Simulation summary

r²SCAN gives Sn2NpLi3Se6 in C2/m a maximum local spin magnetic moment μ_spin within a sphere of 3.09 Bohr magnetons.
r²SCAN gives Y6Ga2Bi in Immm a maximum local spin magnetic moment μ_spin within a sphere of 0.23 Bohr magnetons.
r2SCAN+U predicts that Na3FeBO7P in P21/m has a maximum local spin magnetic moment μ_spin within a sphere of 3.99 Bohr magnetons.
r2SCAN+U gives MoZnKF6 in Imma a maximum local spin magnetic moment μ_spin within a sphere of 1.74 Bohr magnetons, an avg. spin splitting (VBM − 1 eV to VBM) of 0.016 eV, a mean spin-splitting energy over the first 1 eV of the unoccupied bands of 0.023 eV and an energy of the lowest competing magnetic order relative to the lowest altermagnetic order of 0.0 meV per magnetic atom.
r²SCAN predicts that Ga2ZnRu4Fe in P4/mmm has a maximum local spin magnetic moment μ_spin within a sphere of 2.96 Bohr magnetons.
r²SCAN predicts that AgCoSrGe in P4/nmm has a maximum local spin magnetic moment μ_spin within a sphere of 1.29 Bohr magnetons.
r²SCAN predicts that AuFeSb4 in P21/c has a maximum local spin magnetic moment μ_spin within a sphere of 2.05 Bohr magnetons and an energy of the lowest competing magnetic order relative to the lowest altermagnetic order of -15 meV per magnetic atom.
r2SCAN+U predicts that Ti3NbV2P6O24 in R3 has a maximum local spin magnetic moment μ_spin within a sphere of 2.33 Bohr magnetons.
r²SCAN predicts that Ir6NiFe5 in Cmmm has a maximum local spin magnetic moment μ_spin within a sphere of 3.35 Bohr magnetons.
r²SCAN gives AlAg2Sc8 in C2/m a maximum local spin magnetic moment μ_spin within a sphere of 0.16 Bohr magnetons.
r2SCAN+U+rVV10 predicts that Ca2YbCu2O4Br2 in I4/mmm has a maximum local spin magnetic moment μ_spin within a sphere of 0.61 Bohr magnetons.
r2SCAN+rVV10 predicts that NpHAt2 in R3m has a maximum local spin magnetic moment μ_spin within a sphere of 3.45 Bohr magnetons.
r²SCAN predicts that GaRhFeTa in F-43m has a maximum local spin magnetic moment μ_spin within a sphere of 1.98 Bohr magnetons.
r2SCAN+rVV10 predicts that UBr4F in I4/m has a maximum local spin magnetic moment μ_spin within a sphere of 1.05 Bohr magnetons.
r2SCAN+rVV10 gives InFeCu2Te4 in I-4 a maximum local spin magnetic moment μ_spin within a sphere of 3.48 Bohr magnetons.
r²SCAN gives ReMgLi4O6 in C2 a maximum local spin magnetic moment μ_spin within a sphere of 0.42 Bohr magnetons.
r²SCAN gives Sc4ZrGa5 in P4/mmm a maximum local spin magnetic moment μ_spin within a sphere of 0.27 Bohr magnetons.
r²SCAN gives Ti10VSb5 in I422 a maximum local spin magnetic moment μ_spin within a sphere of 1.15 Bohr magnetons.
r2SCAN+U gives Pu2CsCl11 in Ibam a maximum local spin magnetic moment μ_spin within a sphere of 3.28 Bohr magnetons and an energy of the lowest competing magnetic order relative to the lowest altermagnetic order of -6.0 meV per magnetic atom.
r2SCAN+rVV10 gives PaY2Li3Te6 in C2/m a maximum local spin magnetic moment μ_spin within a sphere of 1.31 Bohr magnetons.
r2SCAN+rVV10 predicts that Y3Te2 in R-3m has a maximum local spin magnetic moment μ_spin within a sphere of 0.16 Bohr magnetons.
r²SCAN gives GaMn3Zr2 in R-3m a maximum local spin magnetic moment μ_spin within a sphere of 3.46 Bohr magnetons.
r2SCAN+U predicts that UInBa2O6 in I4/m has a maximum local spin magnetic moment μ_spin within a sphere of 0.89 Bohr magnetons.
r2SCAN+U predicts that Pt2NiCuO6 in Cmmm has a maximum local spin magnetic moment μ_spin within a sphere of 0.69 Bohr magnetons.